Computed values

Be_Ga at the Pt(001)/GaAs(001) interface, 1.56×10¹⁴/cm² by DFT-HSE06 (remark: a nearly equal site gives another shift; the reference site may not be converged; a lone dopant may differ; an idealized interface; the same calculation in r2SCAN failed its lab check on Si and Ge) → segregation energy from bulk GaAs -0.57 eV
substitutional Sb on the N site at the Al0.25Ga0.75N/GaN(0001) interface, 2.85×10¹⁴/cm² by DFT-r2SCAN → relative energy (N site in bulk-like GaN vs. main interface site) 0.03 eV, energy at the N site in the sixth atomic layer of GaN relative to the main interface site 0.03 eV, impurity energy on the N sublattice in the fourth atomic plane of GaN, referenced to the principal interfacial site 0.00 eV, ΔE (substituting for N in GaN atomic layer 2, relative to the main interface site) 0.02 eV, impurity energy on the N sublattice in the first atomic plane of Al0.25Ga0.75N, referenced to the principal interfacial site 0.16 eV, relative energy (N site in bulk-like Al0.25Ga0.75N vs. main interface site) 0.48 eV
Li on InAlP2(110) by r2SCAN with HSE06 band edges (remark: this method failed a lab check: a barrier's change between two contacts on one III–V crystal; this method failed a lab check: a barrier's change between two nitrides or other such compounds on Si or Ge) → Φ_Bn 0.10 eV, Φ_Bp 2.13 eV
Na(110) (Im-3m)/HfO2(011) (Pbca) interface by r2SCAN+rVV10 (remark: this method failed a lab check: work of separation) → separation work 1.00 J m-2
FePt(001) (P4/mmm)/KMgF3(100) (Pm-3m) interface by r2SCAN+rVV10 → minimum distance across the interface d_min 2.35 angstrom, interface dipole (ID) 1.91 eV
Zn2SnO4(101) (Imma) [spinel (111)]/YVO4(110) (I4_1/amd) interface by r2SCAN+rVV10 → separation work 0.77 J m-2, minimum distance across the interface d_min 1.89 angstrom, interface dipole (ID) 0.30 eV
P63/mmc MoSe2(0001) on P-4m2 AlGaAs2(112) [zincblende (110)] by r2SCAN+rVV10 → separation work 0.26 J m-2, minimum distance across the interface d_min 3.52 angstrom, interface dipole (ID) 0.02 eV
GaAs(110) (F-43m)/CdSiAs2(110) (I-42d) stack by r2SCAN+rVV10 (remark: not checked against measurements) → hole barrier from GaAs into CdSiAs2 0.19 eV, electron barrier from CdSiAs2 into GaAs 0.00 eV
ZrRuSi on CdZnTe2(001) by r2SCAN with HSE06 band edges (remark: this method failed its lab check) → Φ_Bn 0.75 eV, Φ_Bp 0.73 eV
ML MoTe2 supported on Cu(110) by r2SCAN+rVV10 → work of separation without relaxation 1.031 J m-2, out-of-plane spacing between the 2D layer and the electrode 2.421 angstrom, contact work function 4.473 eV, sheet-induced vacuum level shift -0.302 eV
Sb2Te3(0001) (R-3m)/Ga2O3(0001) (R-3c) interface by r2SCAN+rVV10 → separation work 0.42 J m-2, minimum distance across the interface d_min 2.92 angstrom, interface dipole (ID) -0.88 eV
a-Sc0.6La0.4O1.5 in contact with Si by DFT-r2SCAN (remark: a learned potential made the glass; this method failed its lab check) → dielectric film density 4.844 g/cm3, high-frequency dielectric constant of the insulator 4.187
ZrNCl on GeSe by r2SCAN+rVV10 with HSE06 band edges (remark: unreliable, as it has next to no gap; this method failed a lab check: barrier for holes) → hole barrier from GeSe into ZrNCl 2.421 eV
Pd(001) on Y2Si2O7(110) by r2SCAN+rVV10 → vertical distance across the interface 2.02 angstrom
Cu3TaTe4(110) (P-43m)/K2PtCl4(201) (P4/mmm) stack by r2SCAN+rVV10 with HSE06 band edges → hole barrier from Cu3TaTe4 into K2PtCl4 2.10 eV, electron barrier from K2PtCl4 into Cu3TaTe4 0.67 eV
Ga2AsP(100) (P-4m2) [zincblende (110)]/Pb2ZrTiO6(110) (I4mm) [perovskite (100)] interface by r2SCAN+rVV10 → separation work 0.88 J m-2, minimum distance across the interface d_min 1.87 angstrom, interface dipole (ID) 1.29 eV